Calculated properties

Q: What does PBEsol (partly with r2SCAN force constants) + T-matrix and Boltzmann transport give for As replacing Al in wurtzite AlN (defect charge -2, As in a relaxed off-site position, scattering by free carriers excluded, 1e20 defects per cm³, mean over crystal directions) (remark: the same calculation in r2SCAN missed its lab check on dopants that give free carriers; from a small supercell, whose images affect the defect strongly)?
A: The phonon thermal conductivity at room temperature with the defect's mass mismatch but unchanged force constants is 168 W/mK.

Q: What does HSE06 (partly with r2SCAN force constants) + T-matrix and Boltzmann transport give for Sn replacing C in 4H-SiC (P63mc) (4H host, 1 × 10^20 cm^-3 spin-1/2 defects of charge +1 on hexagonal carbon sites, scattering by free electrons and holes omitted) (remark: the same calculation in r2SCAN missed its lab check on dopants that give free carriers; the defect's scattering is probably a little low; leaves out scattering by the defect's spin or reorientation; rough, as its electronic state depends on the k-points)?
A: The lattice thermal conductivity perpendicular to the c axis at room temperature is 121 W/mK and the phonon thermal conductivity parallel to the c-axis at room temperature is 118 W/mK.

Task: estimate the r2SCAN + T-matrix and Boltzmann transport result for N on O's site in wurtzite BeO (P63mc) (neutral, 1 unpaired electron, 1e20 defects/cm³, averaged over directions) (remark: this method missed its lab check; leaves out scattering by the defect's spin or reorientation).
Answer: phonon thermal conductivity at room temperature with the defect's mass mismatch but unchanged force constants 349 W/mK and lattice thermal conductivity at room temperature with defect scattering from force-constant changes only 203 W/mK

Q: What does r2SCAN + T-matrix and Boltzmann transport give for Nb replacing Ga in monoclinic Ga2O3 (octahedral Ga site, +2 charge state, free-carrier scattering neglected, defect concentration 1×10²⁰ cm⁻³, directionally averaged) (remark: this method missed its lab check on dopants that give free carriers; the defect's scattering is probably a little low)?
A: The kL (T = 300 K, boundary scattering length 20 nm) is 5.24 W/mK, the kL (T = 300 K, boundary scattering length 100 nm) is 8.14 W/mK and the kL (T = 300 K, boundary scattering length 1000 nm) is 12.3 W/mK.

Q: What does r2SCAN + T-matrix and Boltzmann transport give for an interstitial F atom in alpha-Al2O3 (R-3c) (charge state -1, free-carrier scattering neglected, defect concentration 1 × 10²⁰ cm⁻³) (remark: this method missed its lab check on dopants that give free carriers; the defect's scattering is probably a little low)?
A: The lattice thermal conductivity perpendicular to the c axis at room temperature is 32.4 W/mK and the phonon thermal conductivity parallel to the c-axis at room temperature is 34.0 W/mK.

Q: What does HSE06 (partly with r2SCAN force constants) + T-matrix and Boltzmann transport give for F on O's site in ZnInGaO4 (R3m) (ordered model, (1 Ga + 3 Zn)-coordinated O site, charge +1, no free-carrier scattering, 1e20 defects/cm³, averaged over directions) (remark: the same calculation in r2SCAN missed its lab check on dopants that give free carriers; the real, disordered material conducts heat much less well)?
A: The phonon thermal conductivity at room temperature with the defect's mass mismatch but unchanged force constants is 25.4 W/mK.

Task: estimate the r2SCAN + T-matrix and Boltzmann transport result for O at a substitutional site in diamond (C) (+1 charge state with 1 unpaired e⁻, excluding scattering by free carriers) (remark: this method missed its lab check on dopants that give free carriers; leaves out scattering by the defect's spin or reorientation).
Answer: lattice thermal conductivity at room temperature for a defect concentration of 1 × 10¹⁷ cm⁻³ 2330 W/mK, lattice thermal conductivity κL (300 K, 1e18 defects/cm³) 2240 W/mK, lattice thermal conductivity (LTC) with 1 × 10^19 defects/cm^3 at room temperature 1740 W/mK, lattice thermal conductivity κL (300 K, 1e20 defects/cm³) 860 W/mK and 300 K lattice thermal conductivity at a defect density of 1E21 cm-3 356 W/mK